| compound | space group | functional | remark | formation energy referenced to the R-3m phases of Sn2Se3 and Sn2S3 [meV atom⁻¹] |
|---|---|---|---|---|
| ordered Sn2Se0.5S2.5 | #6 | hybrid DFT (HSE06) | doubtful: it includes the strain energy of another functional's geometry | -2.293 |
| ordered Sn2Se2.5S0.5 | #10 | HSE12s | doubtful: it includes the strain energy of another functional's geometry | 2.033 |